Simulation summary

Within r2SCAN, the (110) surface of CsCl-type CsH (space group Pm-3m) (10.5 Å film) (remark: doubtful: the cell, or its vacuum, may be too small for this result) is found to have a calculated bandgap energy of 2.63 eV. In experiments on CsH (Fm-3m), the band gap is 4.4 eV (at zero pressure). Within PET-OMAD-S (machine-learned potential), a Ti₃Ru₄Al(100) slab (space group I4/mmm, no. 139) (6.4 Å film) is found to have an E_surf of 2.70 J m⁻².